Simulation summary

We ran r²SCAN on Hf2TiMoSi4 (space group #6) (+2% biaxial strain in the (001) plane) (remark: doubtful) and found that its energy relative to the unstrained structure is 10.78 meV/atom.

We ran GFN1-xTB (tight binding) on ordered In0.75Ga0.25N (space group #8) (-2.4% biaxial strain in the (001) plane) and found that its energy relative to the unstrained structure is 7.121 meV/atom and its average in-plane stress (tensile positive) is -3.012 GPa.

When rock-salt LiCl (space group #225) (+1% biaxial strain in the (111) plane) is calculated with GGA-PBE, the energy relative to the unstrained structure is 0.770 meV/atom and the average in-plane stress (tensile positive) is 0.706 GPa.

When Al (space group #225) (-1% biaxial strain in the (001) plane) is calculated with GGA-PBE (remark: doubtful), the energy relative to the unstrained structure is 2.387 meV/atom.

We ran r²SCAN on ordered Ge1.5Si1.5N4 (space group #6) (-1.5% biaxial strain in the (001) plane) and found that its energy relative to the unstrained structure is 7.172 meV/atom and its average in-plane stress (tensile positive) is -6.685 GPa.

We ran PET-OMat-S (machine-learned potential) on Hf2Nb2CrN5 (space group #139) (-1.2% biaxial strain in the (001) plane) and found that its energy relative to the unstrained structure is 5.205 meV/atom and its average in-plane stress (tensile positive) is -6.458 GPa.

When HfSn3O8 (space group #65) (-1% biaxial strain in the (001) plane) is calculated with SevenNet-0 (machine-learned potential), the energy relative to the unstrained structure is 2.158 meV/atom and the average in-plane stress (tensile positive) is -2.775 GPa.

When a sheet of SnCuO2 (+0.8% uniaxial strain along a shortest lattice vector) is calculated with GGA-PBE, the energy relative to the unstrained structure is 0.415 meV/atom and the uniaxial membrane stress (negative in compression) is 0.439 N/m.

We ran CHGNet 0.3.0 (machine-learned potential) on HfZr2N3 (space group #164) (+1.5% uniaxial strain along [0001]) and found that its energy relative to the unstrained structure is 1.023 meV/atom and its uniaxial stress (+ tensile, − compressive) is 1.730 GPa.

When dolomite-type BaB2TiO6 (+3% uniaxial strain along [0001], other dimensions held) is calculated with SevenNet-0 (machine-learned potential), the energy relative to the unstrained structure is 2.907 meV/atom and the uniaxial stress (+ tensile, − compressive) is 2.441 GPa.

When HfZr2TiSi4 (space group Pm) (-2% uniaxial strain along [001]) is calculated with PET-OMat-S (machine-learned potential), the energy relative to the unstrained structure is 5.724 meV/atom and the uniaxial stress (+ tensile, − compressive) is -5.516 GPa.

We ran MACE-MPA-0 (machine-learned potential) on ordered RuGe0.5Si0.5 (space group #4) (+1.6% uniaxial strain along [010], other dimensions held) and found that its energy relative to the unstrained structure is 2.657 meV/atom and its uniaxial stress (+ tensile, − compressive) is 3.731 GPa.

We ran GGA-PBE on AlH3 (space group #167) (-0.75% biaxial strain in the (10-10) plane) and found that its energy relative to the unstrained structure is 0.331 meV/atom and its average in-plane stress (tensile positive) is -0.829 GPa.

We ran r²SCAN on InAl2N3 (space group #36) (-1.5% uniaxial strain along [001]) and found that its energy relative to the unstrained structure is 2.032 meV/atom and its uniaxial stress (+ tensile, − compressive) is -3.473 GPa.

We ran r²SCAN on AgCu (space group #156) (-2.25% biaxial strain in the (11-20) plane) (remark: doubtful) and found that its energy relative to the unstrained structure is 7.510 meV/atom.

When CoAg2Cu (space group #10) (+0.8% biaxial strain in the (010) plane) is calculated with MACE-MPA-0 (machine-learned potential), the energy relative to the unstrained structure is 1.154 meV/atom and the average in-plane stress (tensile positive) is 1.530 GPa.

We ran GGA-PBEsol on KCu2TaSe4 (space group #40) (+2% biaxial strain in the (010) plane) and found that its energy relative to the unstrained structure is 2.534 meV/atom.

We ran GGA-PBEsol on ZrTi3O8 (space group Pm) (+2% uniaxial strain along [100], other dimensions held) and found that its energy relative to the unstrained structure is 2.424 meV/atom and its uniaxial stress (+ tensile, − compressive) is 2.557 GPa.

When La3YO6 (space group Pm) (-1.5% biaxial strain in the (001) plane) is calculated with r²SCAN, the energy relative to the unstrained structure is 2.719 meV/atom and the average in-plane stress (tensile positive) is -1.751 GPa.

When GeSiS4 (space group I-4) (+3.6% uniaxial strain along [110], other dimensions held) is calculated with WC, the energy relative to the unstrained structure is 2.975 meV/atom and the uniaxial stress (+ tensile, − compressive) is 1.105 GPa.

We ran GGA-PBE on LaYAl2O6 (space group #155) (+1.2% biaxial strain in the (0001) plane) and found that its energy relative to the unstrained structure is 3.955 meV/atom and its average in-plane stress (tensile positive) is 5.108 GPa.

When SnPtSe4 (space group P2/c) (-2.4% uniaxial strain along [010]) is calculated with rev-vdW-DF2, the energy relative to the unstrained structure is 4.317 meV/atom and the uniaxial stress (+ tensile, − compressive) is -2.432 GPa.

When LuF3 (space group #164) (-3.6% uniaxial strain along [0001], other dimensions held) is calculated with PBE+D3, the energy relative to the unstrained structure is 20.06 meV/atom and the uniaxial stress (+ tensile, − compressive) is -13.41 GPa.

When BaSrTi2O6 (space group Cm) (+5.4% shear strain between [100] and [010]) is calculated with MACE-MPA-0 (machine-learned potential), the energy relative to the unstrained structure is 3.002 meV/atom and the τ is 1.703 GPa.

When Zr2PbSiO8 (space group I-4m2) (+2.4% uniaxial strain along [001]) is calculated with GGA-PBEsol, the energy relative to the unstrained structure is 6.563 meV/atom and the uniaxial stress (+ tensile, − compressive) is 6.989 GPa.

When InGaAl2O6 (space group R3) (+2% biaxial strain in the (0001) plane, other dimensions held) is calculated with SevenNet-l3i5+D3(BJ) (machine-learned potential), the energy relative to the unstrained structure is 12.70 meV/atom and the average in-plane stress (tensile positive) is 9.818 GPa.

We ran PET-MAD-S 1.6+D3(BJ) (machine-learned potential) on zinc-blende BeSe (space group F-43m) (-1.2% uniaxial strain along [111]) and found that its energy relative to the unstrained structure is 1.258 meV/atom and its uniaxial stress (+ tensile, − compressive) is -2.025 GPa.

We ran PET-OMat-S (machine-learned potential) on InAlSb2 (space group R3m) (+2.25% shear strain between [1-100] and [0001]) and found that its energy relative to the unstrained structure is 0.983 meV/atom and its τ is 0.422 GPa.

When a sheet of PbCl2 (+3% biaxial strain in its plane) is calculated with GGA-PBE, the energy relative to the unstrained structure is 6.717 meV/atom and the mean in-plane stress (σxx + σyy)/2 (negative in compression) is 0.608 N/m.

We ran PET-MAD-S 1.6 (machine-learned potential) on Ti3V2N5 (space group Immm) (-1.5% uniaxial strain along [100]) and found that its energy relative to the unstrained structure is 2.258 meV/atom and its uniaxial stress (+ tensile, − compressive) is -5.284 GPa.

We ran PET-MAD-S 1.6 (machine-learned potential) on a sheet of C (-1% uniaxial strain in its plane, at right angles to a shortest lattice vector) and found that its energy relative to the unstrained structure is 2.458 meV/atom and its uniaxial membrane stress (negative in compression) is -3.038 N/m.

We ran PBE+D3(BJ) on CdZnSSe (space group P3m1) (+2.4% biaxial strain in the (0001) plane) and found that its energy relative to the unstrained structure is 8.686 meV/atom and its average in-plane stress (tensile positive) is 2.397 GPa.